When Sr2YBiO6 (space group C2/m) is calculated with r²SCAN, the average QTAIM charge of Sr is 1.63 e, the average QTAIM charge of Y is 2.22 e, the average QTAIM charge of Bi is 2.61 e and the average QTAIM charge of O is -1.35 e.
When PaTcO5 (space group C2/c) is calculated with r²SCAN, the average QTAIM charge of Pa is 3.03 e, the average QTAIM charge of Tc is 2.43 e and the average QTAIM charge of O is -1.09 e.
We ran r²SCAN on FeCoNiAl (space group F-43m) and found that its average QTAIM charge of Fe is 0.31 e, its average QTAIM charge of Co is -0.98 e, its average QTAIM charge of Ni is -1.17 e and its average QTAIM charge of Al is 1.83 e.
When Na4Si2Se5 (space group P-1) is calculated with r²SCAN, the average QTAIM charge of Na is 0.86 e, the average QTAIM charge of Si is 1.66 e and the average QTAIM charge of Se is -1.35 e.
When FeWTe2 (space group P3m1) is calculated with r2SCAN+rVV10, the average QTAIM charge of Fe is -0.20 e, the average QTAIM charge of W is 0.81 e and the average QTAIM charge of Te is -0.31 e.
When Cu2ZnIn (space group P4/mmm) is calculated with r²SCAN, the average QTAIM charge of Cu is -0.19 e, the average QTAIM charge of Zn is 0.20 e and the average QTAIM charge of In is 0.19 e.
We ran r²SCAN on MgAu5Ga (space group P4/mmm) and found that its average QTAIM charge of Mg is 1.66 e, its average QTAIM charge of Au is -0.49 e and its average QTAIM charge of Ga is 0.80 e.
We ran r²SCAN on Ca2NiRhSn4 (space group Amm2) and found that its average QTAIM charge of Ca is 1.36 e, its average QTAIM charge of Ni is -0.68 e, its average QTAIM charge of Rh is -1.16 e and its average QTAIM charge of Sn is -0.22 e.
When YAgGa (space group P-62m) is calculated with r²SCAN, the average QTAIM charge of Y is 1.63 e, the average QTAIM charge of Ag is -0.75 e and the average QTAIM charge of Ga is -0.88 e.
We ran r²SCAN on Ba2Pd5B4 (space group C2/m) and found that its average QTAIM charge of Ba is 1.29 e, its average QTAIM charge of Pd is -0.35 e and its average QTAIM charge of B is -0.21 e.
When C5H4NO3PSn (space group P2_1/c) is calculated with r2SCAN+rVV10, the average QTAIM charge of N is -1.35 e, the average QTAIM charge of H is 0.08 e, the average QTAIM charge of Sn is 1.48 e, the average QTAIM charge of C is 0.08 e, the average QTAIM charge of P is 3.71 e and the average QTAIM charge of O is -1.52 e.
We ran r²SCAN on RbAgSeO4 (space group P63) and found that its average QTAIM charge of Rb is 0.90 e, its average QTAIM charge of Ag is 0.70 e, its average QTAIM charge of Se is 2.91 e and its average QTAIM charge of O is -1.13 e.
When ScZn2 (space group P-62m) is calculated with r²SCAN, the average QTAIM charge of Sc is 1.52 e and the average QTAIM charge of Zn is -0.76 e.
When Ta3Ni20B6 (space group Fm-3m) is calculated with r²SCAN, the average QTAIM charge of Ta is 1.48 e, the average QTAIM charge of Ni is -0.13 e and the average QTAIM charge of B is -0.31 e.
We ran r2SCAN+rVV10 on K2Pb3(CO3)3F2 (space group P6_3/mmc) and found that its average QTAIM charge of K is 0.89 e, its average QTAIM charge of Pb is 1.50 e, its average QTAIM charge of C is 2.33 e, its average QTAIM charge of O is -1.30 e and its average QTAIM charge of F is -0.80 e.
When Mg2AsH (space group P2_1/m) is calculated with r²SCAN, the average QTAIM charge of Mg is 1.63 e, the average QTAIM charge of As is -2.41 e and the average QTAIM charge of H is -0.84 e.
We ran r2SCAN+rVV10 on AuInS2 (space group Ibam) and found that its average QTAIM charge of Au is 0.11 e, its average QTAIM charge of In is 1.33 e and its average QTAIM charge of S is -0.72 e.
When CuFe2Ti3(PO4)6 (space group P1) is calculated with r2SCAN+U, the average QTAIM charge of Cu is 1.39 e, the average QTAIM charge of Fe is 1.58 e, the average QTAIM charge of Ti is 2.48 e, the average QTAIM charge of P is 3.90 e and the average QTAIM charge of O is -1.48 e.
When Ca2MnAl2Si3O13 (space group P2_1/m) is calculated with r2SCAN+U, the average QTAIM charge of Ca is 1.64 e, the average QTAIM charge of Mn is 2.08 e, the average QTAIM charge of Al is 2.59 e, the average QTAIM charge of Si is 3.32 e and the average QTAIM charge of O is -1.58 e.
We ran r²SCAN on V3AlN (space group Cmcm) and found that its average QTAIM charge of V is 0.75 e, its average QTAIM charge of Al is -0.47 e and its average QTAIM charge of N is -1.77 e.
We ran r2SCAN+U on FeTaO4 (iron(III) tantalate) (space group Pbcn) and found that its average QTAIM charge of Fe is 1.99 e, its average QTAIM charge of Ta is 3.03 e and its average QTAIM charge of O is -1.25 e.
We ran r2SCAN+rVV10 on ZnTlSb (space group Pnma) and found that its average QTAIM charge of Zn is 0.28 e, its average QTAIM charge of Tl is 0.32 e and its average QTAIM charge of Sb is -0.60 e.
When HfNb4In (space group Cmmm) is calculated with r²SCAN, the average QTAIM charge of Hf is 0.85 e, the average QTAIM charge of Nb is -0.05 e and the average QTAIM charge of In is -0.66 e.
When Sr3CaNp2N6 (space group C2/m) is calculated with r²SCAN, the average QTAIM charge of Sr is 1.43 e, the average QTAIM charge of Ca is 1.46 e, the average QTAIM charge of Np is 2.17 e and the average QTAIM charge of N is -1.68 e.